Calculated properties

HSE06 run on dangling bond on an N atom bonded to two Si, near Si3N4/polar-Al0.25Ga0.75N interfaces, 3.3 Å into the amorphous Si3N4 from interface 2, the N face, (000-1), of Al0.25Ga0.75N against Si3N4, total charge +1, reaction: N-H + H on an anion → bare N + H2 (remark: one path at one site in one model; the bonds that change differ from those named; an end point may not be fully relaxed; more than one step, with one saddle converged; a lower spin state wasn't relaxed; not checked against measurements) finished: E(TS) − E(neutral DB) − E(H2, gas) − E(hole at Al0.25Ga0.75N VBM) = -1.28 eV
HSE06 run on N DB with three Ga back bonds near the Al2O3/(0001) Al0.25Ga0.75N interface, 1.0 Å into the Al0.25Ga0.75N from interface 2, the N face, (000-1), of Al0.25Ga0.75N against Al2O3, total charge +1, reaction: among the atoms of N-H + H on an anion, a step that breaks N-H and O-H and forms N-H and O-H (remark: one path at one site in one model; a more direct path may be much lower; a higher saddle may be missing; more than one step, with one saddle converged; not checked against measurements) finished: E(TS) − E(neutral DB) − E(H2, gas) − E(hole at Al0.25Ga0.75N VBM) = -1.94 eV